Calculated properties

SbNbO₄ [No. 14], initialized in the P21/c phase by r2SCAN => closest interatomic contact involving niobium 1.797 Å
YNbO4 [P2/c], started as P2/c by PBE => closest interatomic contact involving niobium 1.866 Å
TiNbN2 [C2/m] by PBEsol => closest interatomic contact involving niobium 2.147 Å